Computed values

Within HSE06, B2 rhodium aluminide (space group Pm-3m) (+1% uniaxial strain along [110]) is found to have an electronic DOS in a window of about ±0.2 eV centered on the Fermi energy of 0.175 states/eV per atom, an average v_F of 7.936 10⁵ m/s, a total energy per atom referenced to zero strain of 1.179 meV atom⁻¹ and a tension-positive uniaxial stress of 2.980 GPa.
Within HSE06, HgGa4P4Se (space group R3m) (-0.75% biaxial strain in the (0001) plane) (remark: without LO-TO splitting) is found to have a highest optical phonon frequency at Γ of 384 1/cm.
cesium rubidium vanadium nitride (CsRbV2N4) (space group F-43m) was studied in PET-OMAD-S (machine-learned potential), where its lowest optical phonon frequency at Γ (imaginary shown as negative) equals 26.66 1/cm.
Within SevenNet-0 (machine-learned potential), Ta3NbCr2 (space group P4/mmm) is found to have an atomic volume of 16.2 Å3/atom.
molybdenum palladium selenide (MoPdSe4) (space group P21/c) was studied in SevenNet-l3i5 (machine-learned potential), where its Debye temperature from elastic constants equals 228.6 K.
Within r2SCAN, Y2ScNa3O6 (space group C2/m) (remark: doubtful) is found to have a direction-averaged hole mass m_h (harmonic mean) of 1.127 m_e.
tetragonal lead titanium oxide (-3.6% uniaxial strain along [100]) was studied in WC, where its computed minimum direct energy gap equals 2.609 eV.
Within rVV10, Pb4At5I3 (space group Cm) is found to have an enthalpy of formation of -0.80 eV per atom.
Within SOGGA, Ta9Sn2Pb intermetallic (space group C2/m) is found to have an electronic DOS in a window of about ±0.4 eV centered on the Fermi energy of 0.691 states/eV per atom.
Zr2VMo intermetallic (space group Fm-3m) was studied in MACE-MPA-0 (machine-learned potential) (remark: not the ground state), where its enthalpy of formation equals 0.11 eV per atom.
Within PET-OMat-S (machine-learned potential), La2Zn2GeSn (space group P-6m2) is found to have an atomic volume of 25.0 Å3/atom.
Within rSCAN, TiAl7 intermetallic (space group Fm-3m) is found to have an atomic volume of 15.9 Å3/atom.
Within MACE-MPA-0 (machine-learned potential), Sr2PtCu intermetallic (space group R3m) is found to have an enthalpy of formation of -0.49 eV per atom.
zinc cadmium tin oxide (ZnCdSn2O6) (space group R3) was studied in HSE06 (remark: doubtful: it includes the strain energy of another functional's geometry), where its ΔE_mix vs. R3c ZnSnO3 and R3c CdSnO3 equals 13.95 meV atom⁻¹.
Within r2SCAN, BaCuSn (space group P-6m2) is found to have a density of 5.860 g/cc, a mean nearest-neighbour (NN) spacing of 2.953 Å, a length of lattice vector a of 4.498 Å, a unit-cell parameter c of 5.169 Å and a mean distance d_avg of the 3 nearest atoms from the Cu site of 2.597 Å.
Within r2SCAN, Ca4GeAs (space group P4/mmm) (on the lattice of Ca4SnAs) is found to have an electrical resistivity at 300 K of 89.4 μΩ cm.